Computed values

a layer of atomic O on the Si-terminated TaSi2(10-12) surface, 9.8 O atoms/nm²
functional: RPBE on rescaled rev-vdW-DF2 geometries
remark: the same calculation in rev-vdW-DF2 missed its lab check on pure metals; metastable, as a structure with one of the layer's atoms under the surface lies lower
per-O average adsorption energy relative to gaseous H₂O minus gaseous H₂, negative if exothermic: -1.04 eV